We ran HSE06-D3(BJ)//r2SCAN+rVV10 on the reaction O-SiH2(NEt2)* + H2O → O-SiH(NEt2)(OH)* + H2 (co-reactant's ligand exchange; following O-H* + SiH2(NEt2)2 → O-SiH2(NEt2)* + HNEt2; the grafted Si is bonded to one O of the surface) on α-cristobalite SiO2(101) with 4.9 single silanols per nm² (1.63 nm² cell) (remark: not checked against measurements) and found that its ΔE_ads of the pre-reaction complex (negative when bound) is -0.73 eV, its reaction energy after byproduct desorption, relative to the separated reactants is -1.00 eV, its final-state energy with the by-product desorbed, referenced to the isolated reactants (best site found) is -1.13 eV and its net energy change for adsorption plus surface reaction, starting from separated reactants and excluding product desorption is -0.56 eV.